BrCdHO [No. 186], (0001) biaxial strain, ε∥ = +4.5%, ε⊥ = 0 / HSE06 / calculated band gap Eg 2.87 eV